Calculated properties

Within r2SCAN, Ga1 Ru3 W2 (P4/mmm, No. 123) is found to have a formation energy of -0.09 eV/atom.
Within r2SCAN, Ba2MgPt2 (Immm) is found to have a formation energy of -0.73 eV/atom.
Within r2SCAN, Ge2 O5 Sr1 (P-1, No. 2) is found to have a formation energy of -2.25 eV/atom.
O45 S8 Ta8 (R-3, No. 148) was studied in r2SCAN, where its formation energy equals -2.09 eV/atom.
Within r2SCAN+rVV10, Bi3 Ni1 Sr1 (Pmn21, No. 31) is found to have a formation energy of -0.36 eV/atom.
Within r2SCAN, Ag1 F6 Li1 Tc1 (P-31c, No. 163) is found to have a formation energy of -2.37 eV/atom.
Ba12 Mg1 Sr6 (R-3, No. 148) was studied in r2SCAN, where its formation energy equals 0.03 eV/atom.
C10H10Br2Cl4CoN2 (P-1) was studied in r2SCAN+rVV10, where its formation energy equals -0.24 eV/atom.
Within r2SCAN, Pd3Au2Ge (Cmmm) is found to have a formation energy of -0.23 eV/atom.
In2 Mg3 Ti3 (Amm2, No. 38) was studied in r2SCAN, where its formation energy equals -0.11 eV/atom.
Cs3 Li1 O7 P2 (C2221, No. 20) was studied in r2SCAN, where its formation energy equals -2.46 eV/atom.
Rb8O5 (C2/m) was studied in r2SCAN+rVV10, where its formation energy equals -1.02 eV/atom.
Within r2SCAN, O6 Sn1 Te1 Yb1 (P312, No. 149) is found to have a formation energy of -1.95 eV/atom.
Ga1 Sn3 Y4 (Pmm2, No. 25) was studied in r2SCAN, where its formation energy equals -0.83 eV/atom.
O6 Se1 Sr1 V1 (P-31c, No. 163) was studied in r2SCAN, where its formation energy equals -2.01 eV/atom.
ZrP (zirconium monophosphide) (Fm-3m, No. 225) was studied in r2SCAN, where its formation energy equals -1.51 eV/atom.
CaCu9Al4 (I4/mcm) was studied in r2SCAN, where its formation energy equals -0.25 eV/atom.
Within r2SCAN, Ag2 Au1 F8 Hg1 (P-1, No. 2) is found to have a formation energy of -1.32 eV/atom.
BaCuFeCmO5 (P4mm, No. 99) was studied in r2SCAN+U, where its formation energy equals -2.40 eV/atom.
Within r2SCAN+U+rVV10, Au1 Fe2 I8 Rb1 (C2/m, No. 12) is found to have a formation energy of -0.41 eV/atom.
Within r2SCAN, PaNiRh2 (P4/mmm) is found to have a formation energy of -0.81 eV/atom.
Within r2SCAN, Ti2Ir5Pt (Pbam) is found to have a formation energy of -0.82 eV/atom.
Al8 Ca3 Sc1 (R3m, No. 160) was studied in r2SCAN, where its formation energy equals -0.38 eV/atom.
Within r2SCAN, B4 Co2 Cr1 (Immm, No. 71) is found to have a formation energy of -0.31 eV/atom.